First-principles data

1. isolated slab with 4 metal-atom layers built from bulk ferroelectric Pca21 ZrO2 in the (001) orientation, c is the polar axis, 2 O per 27 Å² exchanged for F on each surface (2 F per O), faces assigned from the as-cleaved polarization: one-shot HSE06 on r2SCAN+rVV10 orbitals and geometries (remark: not checked against measurements; the film left that phase as it relaxed, and what it became depends on the search; the k-mesh can miss a band edge) ionisation potential at the positive polar surface 8.68 eV, IP (P⁻ surface) 8.67 eV, depth of the conduction band minimum below the vacuum level of the positive polar face 2.90 eV, P− surface electron affinity 2.90 eV, calculated band gap Eg (counting any surface states) 5.8 eV
2. substrate-free Hf0.5Zr0.5O2 film 5 cation layers thick, cut parallel to the (101) plane of the tetragonal P42/nmc crystal, Miller indices referred to a 3.6 × 3.6 × 5.2 Å cell, alternating Hf and Zr planes, 3 NH3 adsorbed per 45 Å² cell on each surface: one-shot HSE06 on r2SCAN+rVV10 orbitals and geometries (remark: not checked against measurements; it may have no barrier to the lower form; some molecules are loosely bound and turn easily; sensitive to the arrangement of H; only metastable; the k-mesh can miss a band edge) ionization energy of the surface with the higher vacuum level 5.62 eV, ionization energy of the surface with the lower vacuum level 5.25 eV, electron affinity of the surface with the higher vacuum level 1.04 eV, electron affinity (EA) on the lower-vacuum-level side 0.68 eV, calculated band gap Eg (counting any surface states) 4.6 eV
3. unsupported monoclinic θ-Al2O3(100) film (C2/m, 2 cation layers), indices based on a 11.8 × 2.9 × 5.6 Å unit cell, bare surfaces: r2SCAN+rVV10 (remark: not checked against measurements; the k-mesh can miss a band edge) ionisation energy I (mean of top and bottom faces) 7.37 eV, electron affinity averaged over both surfaces 2.17 eV, calculated band gap Eg (counting any surface states) 5.2 eV
4. a free-standing (010) film of 4 cation layers cut from polar orthorhombic (Pca21) HfO2, polar axis c, bare: HSE06 on r2SCAN+rVV10 geometries (remark: this method missed its lab check; it may have no barrier to the lower form; only metastable; the k-mesh can miss a band edge) ionization energy from the bulk VBM averaged over both surfaces 8.60 eV
5. 8-cation-layer rutile (P42/mnm) GeO2(100) slab in vacuum, no adsorbates: r2SCAN+rVV10 (remark: the same calculation in HSE06 missed its lab check; the k-mesh can miss a band edge) ionization energy from the bulk VBM averaged over both surfaces 8.64 eV
6. free-standing TiO2(001) (α-PbO2-type parent phase, Pbcn, No. 60, thickness of 3 cation layers), indices based on a 4.5 × 5.5 × 4.9 Å unit cell, bare surfaces: HSE06 on r2SCAN+rVV10 geometries (remark: not checked against measurements; the k-mesh can miss a band edge) ionisation energy I (mean of top and bottom faces) 7.68 eV, electron affinity averaged over both surfaces 3.98 eV, calculated band gap Eg (counting any surface states) 3.7 eV
7. free-standing α-Ga2O3 in the corundum structure (R-3c, (11-20) slab, thickness = 6 cation layers), indices based on a 5.0 × 5.0 × 13.4 Å unit cell, bare surfaces: one-shot HSE06 on r2SCAN+rVV10 orbitals and geometries (remark: not checked against measurements; the k-mesh can miss a band edge) ionisation energy I (mean of top and bottom faces) 8.27 eV, electron affinity averaged over both surfaces 4.69 eV, calculated band gap Eg (counting any surface states) 3.6 eV